Simulation summary

- Q³ α-cristobalite SiO2(101) surface (4.9 SiOH nm⁻²), band of the Si-O stretch of O bonded to Hf and Si (mixed with the O-C stretch of CH3 bonded to O; one mode per cell) at the reacting site after the step O-H* + Hf(OMe)4 → O-Hf(OMe)3* + MeOH, 1.6 nm² cell: PBEsol (remark: such values missed their lab check in r2SCAN+rVV10; the product may have lower forms) harmonic wavenumber 1027 cm-1